Computed values

Calculations on a (010)-oriented Ba2O2RuSe2 surface [C2/m, monoclinic] (t_film = 8.0 Å) with SevenNet-0 (machine-learned potential) yield a surface energy per unit area of 0.36 J/m2. Calculations on a (110)-oriented Co2CuTi3 surface [P4/mmm, tetragonal] (t_film = 6.3 Å) with GGA-PBEsol yield a surface energy per unit area of 1.96 J/m2. Calculations on the (11-20) surface of BaZnGa [P63/mmc] (6.5 Å film) with PET-OMat-S (machine-learned potential) yield a surface energy per unit area of 0.56 J/m2. Calculations on a (110)-oriented Nb2RuTa2 surface [I4/mmm, tetragonal] (t_film = 6.8 Å) with vdW-DF3-opt1 (remark: doubtful: it includes the strain energy of another functional's geometry) yield a surface energy per unit area of 2.75 J/m2. Calculations on a (100)-oriented BaFMnP surface [P4/nmm, tetragonal] (t_film = 7.9 Å) with PET-OMat-S (machine-learned potential) yield a surface energy per unit area of 0.05 J/m2. With HSE, we obtain for a (100)-oriented baddeleyite-type NOTa surface (t_film = 9.8 Å) a surface energy per unit area of 1.41 J/m2. Calculations on a (001)-oriented O3SiV surface [C2/c, monoclinic] (t_film = 9.9 Å) with r2SCAN+D3(BJ)-ATM (remark: not the ground state; doubtful: it includes the strain energy of another functional's geometry) yield a surface energy per unit area of 1.52 J/m2. Calculations on a (11-20)-oriented AISe surface [R-3m, rhombohedral] (t_film = 9.9 Å) with LDA (remark: doubtful: it includes the strain energy of another functional's geometry) yield a surface energy per unit area of 0.68 J/m2.